Task: estimate the r²SCAN result for Ti6Co7 (R-3m).
Answer: Ti-3d N(E_F) per eV per Ti atom 0.89 and Co-3d N(E_F) per eV per Co atom 0.63

Task: estimate the r²SCAN result for tetragonal ScZrFeNi (P4mm).
Answer: Sc-3d N(E_F) per eV per Sc atom 0.39, Zr-4d N(E_F) per eV per Zr atom 0.43, Fe-3d N(E_F) per eV per Fe atom 0.62 and Ni-3d N(E_F) per eV per Ni atom 0.31

Q: What does r²SCAN give for tetragonal CaAgAuSi2 (I-4m2)?
A: The Ca-3d N(E_F) per eV per Ca atom is 0.22, the Ag-4d N(E_F) per eV per Ag atom is 0.071, the Au-5d N(E_F) per eV per Au atom is 0.098 and the Si-3p N(E_F) per eV per Si atom is 0.33.

Task: estimate the r2SCAN+rVV10 result for tetragonal BaIn2Sb (P4mm).
Answer: Ba-5d N(E_F) per eV per Ba atom 0.25, In-5s N(E_F) per eV per In atom 0.028, In-5p N(E_F) per eV per In atom 0.20, Sb-5s N(E_F) per eV per Sb atom 0.003 and Sb-5p N(E_F) per eV per Sb atom 0.14